Within HSE06-D3(BJ)//r²SCAN+rVV10, the reaction C3H9Si* + H2 → C3H10Si + H* at a full inhibitor layer of hexamethyldisilazane (bound by SiMe3(NHSiMe3) + H* → SiC3H9* + SiC3H11N; 0.7 per nm²) on methylated amorphous SiO2 with 2.8 Si-CH3/nm² and 1.4 OH/nm² (model of SiOCH) (supercell area of 1.45 nm²) (remark: r2SCAN+rVV10 missed its lab check on layers' densities and losses; one patch of a glass that a learned potential made; the slab may have a lower form) is found to have an energy barrier with respect to the adsorbed state of 2.64 eV, an apparent activation energy relative to the separated reactants of 2.56 eV, a reaction energy to the adsorbed products, relative to the separated reactants of 0.81 eV, a ΔEr for non-interacting reactants going to non-interacting products of 1.37 eV and an energy of desorption of the volatile product of 0.56 eV.